{"formula": "ZB indium arsenide", "case": "(110) surface plane, 17.2-Å-thick slab", "experimental value": "surface energy = 0.43 J/m² (single crystal, (110) face, indentation)", "xc": "MACE-MPA-0 (machine-learned potential)", "surface formation energy [J m⁻²]": 0.5}
{"formula": "beta-molybdenum diboride", "case": "(11-20) surface plane, 9.0-Å-thick slab", "xc": "MACE-MPA-0 (machine-learned potential)", "surface formation energy [J m⁻²]": 3.1}
{"formula": "Al1 Ga1 Li2 O4", "sg": "C2/m", "case": "(010) surface plane, 7.2-Å-thick slab", "xc": "PBE", "surface formation energy [J m⁻²]": 1.7}
{"formula": "Sc2Ni2SnTe", "sg": "R3m", "case": "(11-20) surface, 4.3 Å film", "xc": "PBEsol", "surface formation energy [J m⁻²]": 1.4}